formula & space group & system & theory & remark & substitution energy E$_{sub}$ [eV] \\
\hline
AuAg2 & Fddd & Cd substituting for Ag (next to 8 Ag and 4 Au), 1 in 16 & r²SCAN-L & doubtful: it includes the strain energy of another functional's geometry & -0.28 \\